DFT results

Crystal; System; Method; Remark; Result
alpha-cristobalite SiO₂ (101) surface carrying 4.9 × 10¹⁴ single silanols/cm²; "band of the Si-O stretch of OH bonded to Si (mixed with the bend of OH bonded to Si; motion of the slab's own bonds; the lower in wavenumber of 2 such; 2 modes per cell) at the reacting site before the step B-O-H* + HfCl4 → B-O-HfCl3* + HCl (earlier: BCl3 binds at O-H and loses Cl as HCl, then H2O replaces the grafted group's Cl with OH, releasing HCl (twice)), simulation cell of 1.6 nm²"; rev-vdW-DF2; not checked against measurements; integrated IR absorption intensity per cell, polarised along the surface normal 100 km/mol
bare molybdenum (110) substrate; band of the antisymmetric Mo-N stretch of NH2 bonded to two Mo (one mode per cell) at the reacting site before the step NH2* → NH* + H* (earlier: NH2 is adsorbed alone), simulation cell of 1.1 nm²; r2SCAN+rVV10; not checked against measurements; integrated IR absorption intensity per cell, polarised along the surface normal 0.0 km/mol
silicon (001) (clean, 2x1 reconstruction); "band of the rock of GeH2 bonded to two Ge (mixed with the wag of H bonded to Ge and Si; one mode per cell) at the reacting site after the step Ge2H6(g) → Ge2H5* + H* (at the two atoms of one dimer (bare Ge and bare Ge)), simulation cell of 2.4 nm²"; r2SCAN+rVV10; "not checked against measurements; the product may have lower forms"; integrated IR absorption intensity per cell, polarised along the surface normal 0.8 km/mol
Ru(0001) + 1/4 ML O (hcp hollows, 2×2); "band of the C-H stretch of CH bonded to two C and Pt (the higher in wavenumber of 2 such; 3 modes per cell) at the reacting site after the step Pt(MeCp)Me3 → Pt(MeCp)Me2* + Me*, simulation cell of 1.0 nm²"; r2SCAN+rVV10; "not checked against measurements; the product may have lower forms"; integrated IR absorption intensity per cell, polarised along the surface normal 2.8 km/mol
amorphous InGaZnO₄ with a surface OH density of 6.9 nm⁻²; band of the O-H stretch of OH bonded to Hf and In (one mode per cell) at the reacting site after the step O-HfCl3* + H2O → O-HfCl2(OH)* + HCl (earlier: HfCl4 binds at O-H and loses Cl as HCl), simulation cell of 1.2 nm²; r2SCAN+rVV10; "not checked against measurements; one small patch, and a learned potential made the glass; other bonds also changed, which the equation doesn't show; the product may have lower forms"; integrated IR absorption intensity per cell, polarised along the surface normal 40 km/mol
hydroxylated m-HfO₂(001) with 7.6 bridging OH/nm²; "band of the bend of OH bonded to two Hf (the 2nd highest in wavenumber of 3 such; 4 modes per cell), simulation cell of 1.1 nm²"; GGA-PBEsol; "not checked against measurements; rough, from few k-points"; infrared band strength per cell, summed over the two in-plane axes 160 km/mol
NH₂/NH-terminated β-Si₃N₄(0001) (6.0 NH₂ nm⁻², 6.0 NH nm⁻²); band of the antisymmetric N-H stretch of weakly hydrogen-bonded NH2 bonded to Si (one mode per cell) at the reacting site before the step N-H* + SiCl4 → N-SiCl3* + HCl, simulation cell of 1.5 nm²; GGA-PBEsol; "not checked against measurements; rough, from few k-points"; infrared band strength per cell, summed over the two in-plane axes 36 km/mol
bare rhodium (111) substrate; band of the C-C stretch of CH3 bonded to C (2 modes per cell) at the reacting site after the step ZnEt2 → ZnEt* + Et*, simulation cell of 1.0 nm²; r2SCAN+rVV10; "not checked against measurements; the product may have lower forms"; integrated IR absorption intensity per cell, polarised along the surface normal 5.1 km/mol